At the r²SCAN level, Zr₅Nb [P6̄2m, #189] shows a plasma frequency of 3.16 eV, a rms Fermi velocity of 2.59 ×10⁵ m/s, a resistivity times mean free path of 14.2 ×10⁻¹⁶ Ω m², a lowest plasma frequency of 3.02 eV, a highest plasma frequency of 3.42 eV and a resistivity times mean free path along best axis of 10.9 ×10⁻¹⁶ Ω m².
At the r²SCAN level, La₂Pd₃GaSn₄ [P4̄m2, #115] shows a quadrupole coupling size (Ga) of 21.6 MHz and a highest NQR line (Ga) of 10.8 MHz.
At the r²SCAN level, Sr2ZnGa [P4/mmm] shows a colour CIELAB (L*) of 83, a colour CIELAB (a*) of 0.00, a colour CIELAB (b*) of -3 and a colour CIELAB (C*) of 3.
According to r²SCAN, Ba₄LaIr₃O₁₂ [C2/m, #12] has an electron density of states mass of 7.3 m_e, an effective density of conduction states at 300 K of 4.9e+20 per cm³, a distance to the next conduction band of its spin of 0.59 eV, a hole mass of 3.6 m_e, a hole density of states mass of 6.1 m_e and an effective density of valence states at 300 K of 3.8e+20 per cm³.
According to r²SCAN+rVV10, TlSrVS₄ [P2₁/m, #11] has an electron mass (along b) of 0.89 m_e, an electron mass (at 18° from a) of 1.4 m_e and an electron mass (at 18° from the normal to the ab plane) of 5.8 m_e.
At the r²SCAN+U+rVV10 level, MnPdO₄ [C2/m, #12] shows an elastic constant (C11) of 76.1 GPa, an elastic constant (C12) of 29.5 GPa, an elastic constant (C13) of 84.0 GPa, an elastic constant (C22) of 343 GPa, an elastic constant (C23) of 74.4 GPa and an elastic constant (C33) of 204 GPa.
At the r²SCAN level, HgS₂O₇ [P2₁/c, #14] shows a mean electron mass of 1.10 electron masses.
According to r²SCAN, V₂MoAl [Ama2, #40] has a site moments (Mo) of -0.09 μB.
According to r²SCAN, CaCr₄S₈ [R3̄m, #166] has a calculated band gap of 0.00 eV.
At the r²SCAN level, MgTiCo4 [F-43m] shows a site moments (Mg) of -0.07 μB, a site moments (Ti) of -0.82 μB and a site moments (Co) of 1.71 μB.
At the r²SCAN+rVV10 level, Nb₂WSeS₅ [Cm, #8] shows a mean Bader basin volume (Nb) of 12.5 Å³, a mean Bader basin volume (W) of 13.7 Å³, a mean Bader basin volume (Se) of 24.4 Å³ and a mean Bader basin volume (S) of 22.5 Å³.
At the r²SCAN+rVV10 level, C₁₄H₁₈N₂O₃S [P1̄, #2] shows an electrons per atom (filled shells, C 2p) of 2.7, a band centre from the valence band top (filled shells, C 2p) of -5.12 eV, an electrons per atom (filled shells, H 1s) of 0.7, a band centre from the valence band top (filled shells, H 1s) of -5.51 eV, an electrons per atom (filled shells, O 2p) of 4.5 and a band centre from the valence band top (filled shells, O 2p) of -4.08 eV.